Calculated properties

Task: estimate the r²SCAN with HSE06 band edges result for Dy on Ba's site in BaMg3TiN4 (space group Cm) (in the growth that favours it most) (remark: further charges may be stable).
Answer: defect formation enthalpy with the Fermi energy at midgap 1.25 eV